α-cristobalite SiO2(101) with a single-silanol density of 4.9 nm⁻², band of the bend of OH bonded to Si (mixed with the Si-O stretch of OH bonded to Si; motion of the slab's own bonds; 4 modes per cell) at the reacting site before the step O-H* + HfCp2Cl2 → O-Hf(C5H5)2Cl* + HCl, 1.6 nm² surface cell
functional: r2SCAN+rVV10
remark: such values missed their lab check in r2SCAN+rVV10
harmonic wavenumber (intensity-weighted mean): 984 cm-1